Calculated properties

At the RPBE level, the (001) surface of pyrite-type SnO2 (space group Pa-3) (10.2 Å film) (remark: doubtful: it includes the strain energy of another functional's geometry) shows a surface energy of 1.17 J/m2. At the LDA level, the (111) surface plane of cuprite (dicopper oxide) (7.3 Å film) (remark: doubtful: it includes the strain energy of another functional's geometry) shows a surface energy of 1.13 J/m2. According to revPBE+D3(BJ), the (100) surface of Cd2ZnTe3 (space group I-4m2) (6.7 Å film) (remark: doubtful: it includes the strain energy of another functional's geometry) has a surface energy of 0.53 J/m2. At the PBE level, the (100) surface of C54 TiSi2 (space group Fddd) (3.6 Å film) shows a surface energy of 1.91 J/m2. At the vdW-DF level, the (101̄0) surface plane of Hf1 N3 Ti2 (space group P3̄m1) (10.6 Å film) (remark: doubtful: it includes the strain energy of another functional's geometry) shows a surface energy of 2.53 J/m2. According to PBEsol, the (11-20) surface of MgZnS2 (space group R3m) (7.8 Å film) has a surface energy of 0.54 J/m2. According to SevenNet-0 (machine-learned potential), the (001) surface plane of ordered Zr₀.₅Ti₀.₅O₂ (space group P2₁) (5.1 Å film) has a surface energy of 1.91 J/m2. According to PBEsol, the (101̄0) surface plane of N6 Nb1 Ta5 (space group P6̄2m) (9.0 Å film) has a surface energy of 3.54 J/m2. According to PBEsol, the (100) surface of GeSiO4 (space group P-421m) (6.5 Å film) (remark: doubtful: it includes the strain energy of another functional's geometry) has a surface energy of 1.16 J/m2. At the r²SCAN level, the (112̄0) surface plane of hexagonal close-packed rhenium (6.9 Å film) (remark: doubtful: it includes the strain energy of another functional's geometry) shows a surface energy of 3.39 J/m2. At the PBEsol level, the (11-20) surface of NiAs-type ZrTe (space group P63/mmc) (3.7 Å film) shows a surface energy of 0.94 J/m2. According to PBEsol, the (110) surface plane of Al1 Au1 Ga1 (space group F4̄3m) (6.4 Å film) has a surface energy of 1.11 J/m2. At the PET-OMAD-S (machine-learned potential) level, the (100) surface plane of ordered NbAs₀.₅P₀.₅ (space group Pmm2) (15.2 Å film) shows a surface energy of 2.38 J/m2. According to PBEsol, the (010) surface of Si3CSn2 (space group Imm2) (17.7 Å film) has a surface energy of 1.13 J/m2. According to PBEsol, the (010) surface of NbW3 (space group Cmmm) (9.0 Å film) has a surface energy of 3.30 J/m2. According to PET-OMAD-S (machine-learned potential), the (001) surface of rock-salt CaTe (space group Fm-3m) (18.9 Å film) has a surface energy of 0.32 J/m2. According to PW91, the (112̄0) surface plane of Cl1 Cu1 La1 N1 (space group R3m) (8.0 Å film) has a surface energy of 0.58 J/m2. According to LDA, the (112̄0) surface plane of ordered PbS₀.₅Se₀.₅ (space group P3m1) (4.2 Å film) (remark: doubtful: it includes the strain energy of another functional's geometry) has a surface energy of 0.35 J/m2. According to PBE, the (0001) surface plane of alpha-quartz silicon(IV) oxide (12.9 Å film) has a surface energy of 2.22 J/m2. Experimentally, SiO2 (quartz, P3121) has a mean surface energy of 0.78 J/m² (powder). According to PET-OMat-S (machine-learned potential), the (112̄0) surface plane of Al3 As2 P1 (space group P3m1) (7.9 Å film) has a surface energy of 0.74 J/m2. According to MACE-MPA-0 (machine-learned potential), the (110) surface of W2GeSi3 (space group P4mm) (9.2 Å film) has a surface energy of 1.75 J/m2. At the r²SCAN level, the (101) surface of Ta2Co (space group I4/mcm) (9.7 Å film) (remark: doubtful: it includes the strain energy of another functional's geometry) shows a surface energy of 2.99 J/m2. At the PET-MAD-S 1.6 (machine-learned potential) level, the (112̄0) surface plane of C4 Hf1 Nb2 V1 (space group R3m) (4.7 Å film) shows a surface energy of 3.65 J/m2. At the PET-OMat-S (machine-learned potential) level, the (001) surface plane of FeB-type YNi (space group Pnma) (8.1 Å film) shows a surface energy of 1.17 J/m2. According to r²SCAN, the (10-10) surface of wurtzite CdS (space group P63mc) (10.7 Å film) has a surface energy of 0.42 J/m2. According to r²SCAN, the (100) surface plane of N5 Nb1 Ti2 Zr2 (space group C2/m) (17.9 Å film) (remark: doubtful: it includes the strain energy of another functional's geometry) has a surface energy of 2.58 J/m2. According to RPBE, the (100) surface plane of beta-gallia (space group C2/m) (18.2 Å film) (remark: doubtful: it includes the strain energy of another functional's geometry) has a surface energy of 0.31 J/m2. According to PBEsol, the (11-20) surface of RuIr (space group R-3m) (4.0 Å film) has a surface energy of 3.28 J/m2. According to PBEsol, the (001) surface plane of Bi1 Cd1 Cl1 S2 (space group Pnma) (12.5 Å film) has a surface energy of 0.46 J/m2. At the PW91 level, the (112̄0) surface plane of A7 elemental antimony (8.8 Å film) shows a surface energy of 0.37 J/m2. At the PBE level, the (101̄0) surface plane of In1 N3 Sc2 (space group P3̄m1) (8.5 Å film) shows a surface energy of 2.61 J/m2. At the WC level, the (010) surface plane of Co1 Fe1 (space group P2₁/m) (11.8 Å film) (remark: doubtful: it includes the strain energy of another functional's geometry) shows a surface energy of 2.66 J/m2.